DFT (r2SCAN) run on amorphous InGaZnO4, O atom (bonded to 2 In, 1 Ga and 1 Zn; to 1 In, 1 Ga and 1 Zn without the defect; 2.21 Å from the defect) at an O vacancy (charge +2; the missing O was bonded to 1 In, 2 Ga and 1 Zn; nearest metals Ga at 2.2 Å, Ga at 2.2 Å, In at 2.3 Å, Zn at 2.7 Å and In at 3.3 Å) (remark: not checked against measurements; a learned potential made the glass; without the cell's charged background, about 0.2 eV higher per unit of positive charge; with the core hole its sign may differ) finished: initial-state O 1s binding-energy shift (relative to its element's mean in the defect-free film) = 0.44 eV, initial-state O 1s binding-energy shift (relative to the same atom without the defect) = 0.43 eV